DFT results

According to DSH, a Ni-on-Ge substitution in chalcopyrite MgGeP2 (1 out of 8) (remark: doubtful: a hybrid seldom loses a moment, so this one has probably kept a false state from its start) has a calculated largest energy gap near the Fermi level of 1.256 eV, a calculated HOMO-LUMO gap of 0.000 eV, a total magnetic moment per cell of 0.000 μ_B and a largest single-site spin moment (m_max) of 0.949 μ_B. In experiments on undoped MgGeP2 (sphalerite, F-43m), the band gap is 2.0 eV.
According to r2SCAN, monoclinic Sc6Sb3AsSe2 (C2/m) has a shortest interatomic distance d_min of 2.735 Å.